DFT-LDA predicts that a sheet of ZrSn2PtSe8 [P2/m] (2 layers) has an ionization potential of 5.91 eV.
PBE+D3(BJ) gives a 2D form of TiOCl [Pmmn] (number of layers: 1) a work function of 5.14 eV.
HSE06@PBE gives a Li$_2$NbBiO$_6$(11-20) slab [R-3] (d$_{slab}$ = 7.8 Å) a computed E$_g$^dir of 2.552 eV.
DFT-LDA gives the (11-20) surface of CoNiSi4 [R-3m] (3.8 Å film) a D(E) averaged from about 0.2 eV below to about 0.2 eV above E$_F$ of 0.511 states/eV per atom.
r2SCAN+D4 predicts that a neutral Sb-site vacancy (next to 1 Se and 5 Te) in a sheet of Sb$_4$SeTe$_5$ (20 atoms/cell) (remark: doubtful) has a work function of 5.27 eV.
DFT (PBE) predicts that the (11-20) surface of MgZrSb2 [R-3m] (6.0 Å film) has a surface energy of 0.91 J/m².
PBE+D3(BJ) predicts that a neutral Zn-site vacancy (site 3 of 6) in Zn$_6$S$_4$SeTe [P3m1] (36 atoms/cell) has a computed widest band gap in the vicinity of the Fermi level of 1.274 eV and a computed energy gap between occupied and unoccupied states of 0.000 eV.
DFT-LDA gives TiN [I4/mmm] ((001) biaxial strain, ε$_∥$ = -4.5%) a D(E) averaged from about 0.4 eV below to about 0.4 eV above E$_F$ of 0.352 states/eV per atom.
DFT (PBEsol) gives Ga2Al2N3P [P3m1] a D(E) averaged from about 0.4 eV below to about 0.4 eV above E$_F$ of 0.062 states/eV per atom.
DFT (PBEsol) gives LiInW2O6 [Fm-3m] (remark: doubtful: the cell and its end members may not have kept one structure) an enthalpy of mixing ΔH$_{mix}$ from the R-3c end members LiWO$_3$ and InWO$_3$ of 45.95 meV/atom.
PBEsol+SOC gives a Pt$_2$GeSi(1 0 0) slab [Pmn2$_1$] (d$_{slab}$ = 7.3 Å) a D(E) averaged from about 0.2 eV below to about 0.2 eV above E$_F$ of 0.438 states/eV per atom.
DFT (PBE) gives As-site Se (site 4 of 4) in In$_2$Al$_3$As$_4$Sb [Cm] (1-in-12 replacement) (remark: doubtful) a ΔE$_{sub}$ of 0.25 eV.
DFT (PBEsol) predicts that a neutral Al-on-Ru antisite in RuNiAl2 [Fm-3m] (32-atom cell) has a D(E) averaged from about 0.4 eV below to about 0.4 eV above E$_F$ of 0.404 states/eV per atom.
DFT (PBE) gives the (100) surface of V2Al5 [P4/mbm] (13.4 Å film) (remark: doubtful: it includes the strain energy of another functional's geometry) a surface energy of 1.95 J/m².
PET-OMat-S+D3(BJ) (machine-learned potential) predicts that 3R-MoSSe [R3m] has a volume per atom of 18.5 A^3/atom.
SCAN gives RuPt [P4/mmm] a ρλ product along [001] of 3.498 10⁻¹⁶ Ω m² and an alloy formation energy referenced to the Fm-3m phases of platinum and ruthenium of -39.87 meV/atom.
HSE06@PBE predicts that GaB$_2$As$_3$ [Cmc2$_1$] has a computed E$_g$ of 1.47 eV.
HSE06 hybrid DFT gives Rh-site Ir in MgRh$_2$O$_4$ [I4$_1$/amd] (1-in-8 replacement) a computed widest band gap in the vicinity of the Fermi level of 2.546 eV and a computed energy gap between occupied and unoccupied states of 2.546 eV.
DFT (PBEsol) predicts that CuPt-ordered AlGaAs$_2$ has a volume per atom of 23.0 A^3/atom.
PET-OMAD-S+D3(BJ) (machine-learned potential) gives a 2D form of HfZrS$_4$ [C2/m] (2-layer-thick film) a cleavage energy of 0.71 J/m².
HSE06@PBE gives YBi$_2$SbS$_6$ [Cm] a computed E$_g$ of 1.49 eV.
MACE-MPA-0 (machine-learned potential) predicts that LuScY$_2$O$_6$ [Cm] (remark: doubtful: the cell and its end members may not have kept one structure) has an enthalpy of mixing ΔH$_{mix}$ from the Cm end members ScYO$_3$ and LuYO$_3$ of 12.62 meV/atom.
DFT (PBEsol) predicts that the (110) surface of Sb2AsS2 [C2/m] (11.0 Å film) has a surface energy of 0.57 J/m².
GFN1-xTB (tight binding) gives CuAu-ordered Ga2AsP [P-4m2] a Debye temperature from elastic constants of 315.8 K.
DFT (PBE) predicts that a wurtzite InP(11-20) slab (d$_{slab}$ = 8.4 Å) has an electron affinity χ of 3.96 eV. In experiments on InP (F-43m), the electron affinity is 4.4 eV (300 K).
DFT (PBEsol) gives YTh [P4/mmm] a B$_0$ of 51 GPa.
HSE06@PBE predicts that a 2D form of In$_2$TeSe (remark: doubtful) has an electron affinity χ of 4.13 eV.
r2SCAN meta-GGA predicts that Cd$_3$HgTe$_4$ [P-43m] has a computed E$_g$ of 0.68 eV. In the lab, Cd0.75Hg0.25Te (alloy, F-43m) shows an optical gap of 1.15 eV (film, electrodeposited as x = 0.72, annealed at 300 C with Hg loss, optical absorption).
DFT-LDA gives the (10-10) surface of alpha-quartz SiO2 [P3121] (10.0 Å film) (remark: doubtful: it includes the strain energy of another functional's geometry) a surface energy of 2.10 J/m². Experiment gives it a surface energy of 1.03 J/m² (quartz, single crystal, (10-10) face, fracture surface energy).
PBE+D3 gives a 2D form of Bi$_4$O$_4$Cl$_3$Br [Amm2] (2-layer-thick film) an electron affinity χ of 4.79 eV.
HSE06 hybrid DFT predicts that HfSnO4 [P-421m] has a computed widest band gap in the vicinity of the Fermi level of 4.320 eV and a computed energy gap between occupied and unoccupied states of 4.320 eV.
DFT-LDA predicts that a neutral interstitial H atom in Mg$_3$NP [Pnma] (40 atoms/cell) (remark: doubtful) has a computed widest band gap in the vicinity of the Fermi level of 0.545 eV.